DFT results

(11-20)-oriented Br6 Cd1 In1 Tl1 surface [P312, trigonal], thickness t = 14.0 Å | HISS | calculated smallest direct gap 4.292 eV
AgZnPO4 [I-4], (100) surface, 10.2 Å film | HSEsol | calculated smallest direct gap 3.808 eV
ordered In0.25Ga0.75P0.75Sb0.25 [P3m1, trigonal] | HSE06 hybrid DFT | calculated smallest direct gap 0.284 eV
(11-20)-oriented Be1 S5 Zn4 surface [R3m, rhombohedral], thickness t = 7.4 Å | HSE06 hybrid DFT | calculated smallest direct gap 3.857 eV